r2SCAN+rVV10 run on N_S in free-standing puckered monolayer SnS (remark: not checked against measurements) finished: neutral formation energy from N2 gas and α-S = 2.55 eV
DD-RSH-CAM run on monoclinic zirconia (P21/c), Si_O center, Wyckoff 4e, neighbour shell 3 × Zr + 1 × O, d_avg = 2.21 Å finished: d_min(Si–O), q = +6 = 1.60 Å, off-center displacement of Si (charge state +6) = 2.47 Å, d_min(Si–O), q = +4 = 1.65 Å, off-center displacement of Si (charge state +4) = 1.33 Å, d_min(Si–O), q = +2 = 1.69 Å, off-center displacement of Si (charge state +2) = 1.43 Å
RPBE ΔSCF on r2SCAN+rVV10 geometries run on bare W(110) surface, surface W atom (bonded to 10 W, and to N and Sn of the adsorbate; 0.1 Å above the adsorbate-free surface's top heavy atom; one of 3 alike) beside reacted Sn(NMe2)4 (split into C4H12N2Sn (on W) and 2 × C2H6N (on W)), coverage = 0.88/nm2 (remark: its lab check passed, but had no case like this; other products may be lower) finished: W 4f7/2 core-level binding energy (CLBE, Fermi-level reference, aligned to one measured peak) = 31.29 eV, tungsten 4f7/2 core-electron binding energy shift (ΔCEBE) from the same level in the substrate = -0.10 eV
HSE06-D3//r2SCAN+rVV10 run on CH2 adsorbed on Si(100)-(2×1), with one H on each dimer atom, coverage 0.85 per nm², intact (remark: not checked against measurements; at best metastable, as a reacted form is lower in r2SCAN+rVV10; a bond of the surface opens) finished: E_ad (negative values indicate attraction to the surface) = -1.68 eV
DFT-LDA run on rutile-type TiO2 with 1 Al on the Ti sublattice and 1 F on the O sublattice per 8-formula-unit cell, (101) layer lattice-matched by strain to MoO2, lowest in energy of the arrangements tried, space group P1, parent rutile cell axes, single domain under constant strain at 0 K (remark: the same calculation in r2SCAN+rVV10 missed its lab check; functionals disagree on how polar it is; for one orientation of the dopants; the cell is polar, so this may be a frozen ferroelectric's response; undoped rutile TiO2 comes out much too soft) finished: out-of-plane differential permittivity averaged over fields from −1 to +1 MV/cm = 122, out-of-plane induced polarization at 1 MV/cm (stiffer sense) = 8.98 μC/cm², stored energy density U (E = 1 MV/cm, out of plane, stiffer polarity) = 4.00 J/cm³
PBE0-D3(BJ)//ωB97X-D3(BJ) run on neutral loss of H2O on electron ionization of gaseous GeF4(OH2) (products: GeF4⁺ + H2O + 2 e⁻) (remark: not checked against measurements) finished: thermochemical threshold E_th(0 K) = 14.80 eV
GGA-PBEsol run on orthorhombic palladium monosilicide (Pnma), Si_i center (remark: the same calculation in r2SCAN missed its lab check on diffusion in compounds; its lowest form is Si on Pd's site plus Pd interstitial) finished: migration energy E_m (∥ b) = 0.75 eV, activation energy Q for diffusion ∥ b, defect formation energy plus migration barrier, stoichiometric compound at 300 °C = 3.40 eV, diffusion barrier along [010] with the lowest metastable state along the pathway as the energy zero = 0.17 eV, migration energy along the c axis = 0.75 eV, defect formation energy plus migration barrier along the c axis, stoichiometric crystal at 300 °C = 3.40 eV, migration barrier along the c axis relative to the lowest metastable state on the path = 0.17 eV
HSE06 on r2SCAN+rVV10 geometries run on free-standing (0001) film of 12 cation layers cut from layered hexagonal (P63/mmc) AlN, Miller indices referred to a 3.3 × 3.3 × 4.1 Å cell, clean surface (remark: not checked against measurements; the k-mesh can miss a band edge) finished: ionisation potential averaged over the two faces = 5.65 eV, electron affinity referenced to the mean vacuum level of the two surfaces = 1.32 eV, computed energy gap (counting any surface states) = 4.33 eV